{"compound": "MnHfC", "space_group": "P-62m", "method": "DFT (LDA)", "density of states N(E) averaged over approximately EF ± 0.2 eV [states/eV per atom]": 0.519}
{"compound": "NbTiAs", "space_group": "P4/nmm", "system": "lattice parameters set to TiNbSb values", "method": "HISS", "density of states N(E) averaged over approximately EF ± 0.2 eV [states/eV per atom]": 0.411}
{"compound": "Ga4PBi3", "space_group": "P-43m", "system": "lattice parameters set to Ga4AsBi3 values", "method": "DFT-r2SCAN", "density of states N(E) averaged over approximately EF ± 0.2 eV [states/eV per atom]": 0.054}
{"compound": "Cu4Pt3", "space_group": "R3m", "system": "external pressure of 6 GPa", "method": "LDA (VWN)", "density of states N(E) averaged over approximately EF ± 0.2 eV [states/eV per atom]": 0.491}
{"compound": "AlHgZr2", "space_group": "P4/mmm", "method": "DFT-HSE06", "density of states N(E) averaged over approximately EF ± 0.2 eV [states/eV per atom]": 0.482, "⟨vF⟩ [10⁵ m/s]": 6.220}
{"compound": "TiSc2C2", "space_group": "C2/m", "system": "lattice parameters set to Sc2MnC2 values", "method": "AM05", "density of states N(E) averaged over approximately EF ± 0.2 eV [states/eV per atom]": 0.678}
{"compound": "BaZnPb2", "space_group": "I4/mmm", "method": "DFT (LDA)", "density of states N(E) averaged over approximately EF ± 0.2 eV [states/eV per atom]": 0.484}
{"compound": "GeWS2Se2", "space_group": "C2/m", "method": "DFT-HSE06", "density of states N(E) averaged over approximately EF ± 0.2 eV [states/eV per atom]": 0.263}